r2SCAN ΔSCF on r2SCAN+rVV10 geometries run on clean NiSi(010) (Pnma setting, b the shortest axis), surface Ni atom (bonded to 5 Si, and to Cl and Nb of the adsorbate; 0.3 Å above the adsorbate-free surface's top heavy atom) beside reacted NbCl5 (split into Cl3Nb (on Ni and Si), Cl (on Si) and Cl (on Ni and Si)), θ = 0.89 nm⁻² (remark: its lab check passed, but had no case like this; the thin slab distorts; the surface is metastable, as it has a lower form; other products may be lower) finished: Ni 2p3/2 binding energy shift relative to the substrate peak = -0.94 eV, initial-state contribution to the Ni 2p3/2 core-level shift relative to the substrate peak = -0.83 eV, final-state contribution to the Ni 2p3/2 core-level shift relative to the substrate peak = -0.11 eV